Computed values

The etch step *MgBr + HBr(g) → *MgBr-Br + H (on 1 O) (HBr splitting its H-Br bond; once the site has reacted with 1 HBr) on uncovered MgO (100) crystal face (supercell cross-section 1.41 nm²) was studied in r2SCAN+rVV10 (remark: not checked against measurements), where its energy change on adsorption of the intact reactant (negative if bound) equals -0.72 eV.